Computed values

Task: estimate the DFT (r2SCAN) result for MnFe2AuN (P4/mmm).
Answer: mean atomic volume 12 Å3/atom

Q: What does r2SCAN+rVV10 give for C₁₀H₆Br₂O (P2₁2₁2₁)?
A: The mean atomic volume is 12 Å3/atom.